First-principles data

formula	space group	method	result
AgMgIrF6	P-31c	r2SCAN	mh (∥ ab) 8.1 m₀; hole effective mass along c 5.1 m₀
trigonal K3Cr(AsO4)2	P-3m1, trigonal	r2SCAN+U	mh (∥ ab) 3.2 m₀
Pb2ZrTiO6	I4mm	r2SCAN	mh (∥ ab) 0.47 m₀; hole effective mass along c 1.1 m₀
SrNb4O11	P6322	r2SCAN	mh (∥ ab) 2.6 m₀; hole effective mass along c 9.6 m₀
orthorhombic Y(HSeO3)(SeO3)·2H2O	P2_12_12_1, orthorhombic	r2SCAN+rVV10	b-axis hole mass mh,b 3.3 m₀; hole effective mass along a 7.0 m₀; hole effective mass along c 46 m₀
tetragonal Ca3Ti2O7	I4/mmm, tetragonal	r2SCAN	mh (∥ ab) 2.2 m₀; hole effective mass along c 1.0 m₀
In6ReO12	R-3	r2SCAN	mh (∥ ab) 14 m₀; hole effective mass along c 11 m₀
rhombohedral Na2Mn2Cl3F3	R32, rhombohedral	r2SCAN+U	mh (∥ ab) 11 m₀; hole effective mass along c 6.8 m₀